* the reactant complex of the gas-phase oxidative addition Rh(EtCp) + HBr → RhH(EtCp)Br, triplet: ωB97X-D3(BJ) ΔS with respect to the free reactants at 298 K and 1 bar -125.0 J/(mol K), Hirshfeld charge of the first reactant fragment -0.15 e, net spin population (α − β) on the first reactant moiety 1.93
* SiH4* → SiH3* + H* on Ni/Si-terminated NiSi(111) with 1.3 iPr-amd per nm², 1.54 nm² cell, iPr-amd: N,N'-diisopropylacetamidinate: harmonic transition-state theory on RPBE//rev-vdW-DF2 (remark: no saddle was found on the path) log10 kb (s⁻¹ per site, unit coverages) at 300 °C -2.4